| Compound | Symmetry | Case | Functional | Remark | Result |
|---|---|---|---|---|---|
| Rb2MgZn2Se4 | C2/m, #12 | - | LDA | doubtful | hole effective mass mh* harmonically averaged over directions 0.493 m_0 |
| AgInSeS | I2_12_12_1, #24 | - | SOGGA | - | max. Γ phonon freq. (computed cell) 303.3 cm^-1; ΔE_mix vs. I-42d AgInSe2 and I-42d AgInS2 2.704 meV per atom |
| Cu2CaGeSe4 | I-42m, #121 | - | PBEsol | - | lowest zone-center optical phonon frequency (negative if imaginary) 24.17 cm^-1 |
| ordered In0.25Ga0.75P0.25Sb0.75 | P3m1, #156 | -1% strain applied along the [0001] axis | PET-OMat-S (machine-learned potential) | - | E(ε) − E(0) 0.812 meV per atom; uniaxial tensile stress (negative in compression) -0.857 GPa |
| In4BiSb3 | I4mm, #107 | - | r2SCAN | without LO-TO splitting | highest optical phonon frequency at Γ 157 cm^-1 |
| BaSrCa2As2O | I4mm, #107 | - | HSE06 | - | average volume per atom 26 Å³/atom |
| Tl3VSe4 | I-43m | +4.5% biaxial strain in the (111) plane | r2SCAN | - | lattice parameter a 7.945 Å; density 6.524 g/cm^3; mean nearest-neighbour (NN) spacing 2.638 Å; shortest V–X distance (X in the first shell) 2.268 Å; first-shell V bond distance (max.) 2.291 Å; ε⊥ (normal to the (111) plane) -4.643 % |
| B5Bi2As2Sb | R3m, #160 | - | PBEsol | - | ΔEf 0.5 eV per atom |